Simulation summary

* tetragonal VAg$_{3}$Cu$_{2}$ (P4/mmm): PET-MAD-S 1.6 (machine-learned potential) (remark: not the ground state) shear modulus (Hill average) 43.74 GPa, Young's modulus (Hill average) 117.3 GPa, elastic constant C11 210.2 GPa, elastic constant C12 70.58 GPa, elastic constant C13 99.97 GPa, elastic constant C33 153.8 GPa
* orthorhombic PtTiCu$_{2}$ (Cmmm): EAM (force field) (remark: doubtful: it relaxed to a cell whose proportions differ from the given one's by over 8%) shear modulus (Hill average) 46.25 GPa, Young's modulus (Hill average) 125.9 GPa, Poisson's ratio (Hill average) 0.361, longitudinal speed of sound in a polycrystal 4.311 km/s, transverse speed of sound in a polycrystal 2.012 km/s, elastic Debye temperature 283.6 K